AlN, S-on-N substitution adjacent to a Zr-on-Al substitution, charge -1, spin 1/2, about C1 symmetry, nucleus: Al with 4 N at 1.82 to 1.91 Å, 3.12 Å from the atom with the most spin; PBEsol on HSE06 geometries (remark: the ground state is unsure); ²⁷Al quadrupolar coupling constant -5.12 MHz; Voronoi atomic spin population ρ 0.007 electrons
α-Al₂O₃, Ge-on-Al substitution adjacent to a Ge-on-Al substitution, charge -1, spin 1/2, about C1 symmetry, nucleus: Al with 6 O at 1.82 to 1.99 Å, 2.85 Å from the atom with the most spin; PBEsol on HSE06 geometries (remark: this charge is never the stable one); ²⁷Al quadrupolar coupling constant 3.12 MHz; Voronoi atomic spin population ρ -0.001 electrons